Calculated properties

The reaction Na-O + HF → Na-F + H-O of one molecule with one Na-O bond in amorphous Na2Si2O5 (at one 2.24 Å bond picked as typical, with the attacked Na bonded to 5 O, and the leaving O to 1 Si and 4 Na at angles of 96°, 99°, 101° and 170° to the bond, in the product) was studied in r²SCAN+rVV10 (remark: a learned potential made the glass; other bonds change too; the molecule falls apart with no barrier; the attacked bond doesn't fully break), where its distance from the attacked Na to the leaving O equals 2.55 Å, its distance from the attacked Na to the molecule's F equals 2.32 Å, its distance from the molecule's F to the transferred H equals 1.35 Å and its distance from the leaving O to the transferred H equals 1.04 Å.